Calculated properties

crystal; system; method; remark; result
CH3-terminated amorphous SiO2 (4.1 Si-CH3 nm⁻²); "surface Si atom (bonded to 2 O and C, and to O of the adsorbate; 1.8 Å below the adsorbate-free surface's top heavy atom) beside reacted atomic O (turned into CH3O (with CH3 from the slab, on Si)), θ = 0.69 nm⁻²"; r²SCAN ΔSCF on r²SCAN+rVV10 geometries; "its lab check passed, but had no case like this; one small patch, and a learned potential made the glass; other products may be lower"; "core-level Si 2p3/2 binding energy (from the vacuum level of the adsorbate-free surface, calibrated to one measured line) 107.09 eV; core-level Si 2p3/2 binding-energy shift (relative to the substrate's own line) -1.00 eV; initial-state part of the Si 2p3/2 shift (relative to the substrate's own line) -0.95 eV; final-state (screening) part of the Si 2p3/2 shift (relative to the substrate's own line) -0.05 eV"
bare Pnma-NiSi(010) (shortest cell edge along b); "surface Si atom (bonded to 4 Ni and Si, and to O of the adsorbate; level with the adsorbate-free surface's top heavy atom) beside intact adsorbed W(CO)6, θ = 0.89 nm⁻²"; PBEsol ΔSCF on r²SCAN+rVV10 geometries; "its lab check passed, but had no case like this; the thin slab distorts; the surface is metastable, as it has a lower form; a bond of the surface opens"; "core-level Si 2p3/2 binding energy (from the Fermi level, calibrated to one measured line) 100.06 eV; core-level Si 2p3/2 binding-energy shift (relative to the substrate's own line) 0.30 eV"
Si(111), with one H on each top Si atom; "surface Si atom (bonded to 3 Si, and to F of the adsorbate; level with the adsorbate-free surface's top heavy atom; one of 2 alike) beside reacted ClF3 (split into ClF (with no bond to the surface) and 2 × F (on Si)), coverage 0.87 per nm²"; HSE06 ΔSCF on r²SCAN+rVV10 geometries; other products may be lower; "core-level Si 2p3/2 binding energy (from the vacuum level of the adsorbate-free surface, calibrated to one measured line) 105.13 eV; core-level Si 2p3/2 binding-energy shift (relative to the substrate's own line) 1.07 eV"
β-Si3N4(0001) with 6.0 F and 6.0 NH per nm²; -; HSE06 ΔSCF on r²SCAN+rVV10 geometries; its lab check passed, but had no case like this; "core-level Si 2p3/2 binding energy (interior line, about 4 Å deep, from the vacuum level, calibrated to one measured line) 106.86 eV; core-level N 1s binding energy (interior line, about 4 Å deep, from the vacuum level, calibrated to one measured line) 402.80 eV"
bare CoSi2(111), ending in a Si-Co-Si trilayer; "surface Si atom (bonded to 3 Co and 2 Si, and to Cl and Zr of the adsorbate; level with the adsorbate-free surface's top heavy atom; one of 2 alike) beside intact adsorbed ZrCl4, coverage 0.91 per nm²"; RPBE ΔSCF on r²SCAN+rVV10 geometries; "its lab check passed, but had no case like this; at best metastable, as a reacted form is lower"; "core-level Si 2p3/2 binding energy (from the Fermi level, calibrated to one measured line) 99.52 eV; core-level Si 2p3/2 binding-energy shift (relative to the substrate's own line) 0.03 eV"